Simulation summary

a free-standing (111) film of 5 cation layers cut from non-polar orthorhombic (Pbcn) HfO2, indexed on a 4.9 × 5.7 × 5.2 Å cell, with 2 × (O replaced by NH) on each face per 48 Å² cell by r²SCAN+rVV10 (remark: not checked against measurements; it may have no barrier to the lower form; sensitive to the arrangement of H; only metastable) => mean cation Bader charge Q_B in cation layer 1 from the higher-vacuum-level side 2.55 e, mean cation Bader charge Q_B in cation layer 2 from the higher-vacuum-level side 2.66 e, mean cation Bader charge Q_B in cation layer 3 from the higher-vacuum-level side 2.67 e, mean cation Bader charge Q_B in cation layer 4 from the higher-vacuum-level side 2.63 e, mean cation Bader charge Q_B in cation layer 5 from the higher-vacuum-level side 2.60 e
free-standing (-101) slab of monoclinic (P21/c) Hf0.5Zr0.5O2 with 8 cation layers, ordered in alternate Hf and Zr planes, both in-plane lattice constants strained by +3%, zero adsorbate coverage by r²SCAN+rVV10 (remark: not checked against measurements) => mean cation Bader charge Q_B in cation layer 1 from the surface, averaged over the upper and lower faces 2.59 e, mean cation Bader charge Q_B in cation layer 2 from the surface, averaged over the upper and lower faces 2.65 e, mean cation Bader charge Q_B in cation layer 3 from the surface, averaged over the upper and lower faces 2.66 e, mean cation Bader charge Q_B in cation layer 4 from the surface, averaged over the upper and lower faces 2.67 e
freestanding ZrO2 membrane with (110) faces and 6 cation layers, derived from the tetragonal P42/nmc polymorph, indexed with a = 3.6 Å, b = 3.6 Å, c = 5.2 Å, clean slab biaxially strained by -1.5% by r²SCAN+rVV10 (remark: not checked against measurements; it may have no barrier to the lower form; only metastable) => mean cation Bader charge Q_B in cation layer 1 from the surface, averaged over the upper and lower faces 2.60 e, mean cation Bader charge Q_B in cation layer 2 from the surface, averaged over the upper and lower faces 2.68 e, mean cation Bader charge Q_B in cation layer 3 from the surface, averaged over the upper and lower faces 2.68 e